Calculated properties

formula & space group & case & theory & frequency ω at which the normalized cumulative κ$_{L}$ of 100 nm grains reaches 50% [cm-1] & frequency ω at which the normalized cumulative κ$_{L}$ of 100 nm grains reaches 90% [cm-1] \\
\hline
Ti$_{2}$Sc$_{2}$O$_{7}$ & No. 12 & calculated at 300 K & r²SCAN & 94 & 347 \\
La3CuO6 & P2/m & at 600 K & r²SCAN & 77 & 374 \\
ScY$_{2}$Na$_{3}$Se$_{6}$ & No. 12 & calculated at 600 K & r2SCAN+rVV10 & 70 & 135 \\
AlScAg$_{2}$Se$_{4}$ & No. 31 & calculated at 300 K & r2SCAN+rVV10 & 39 & 199 \\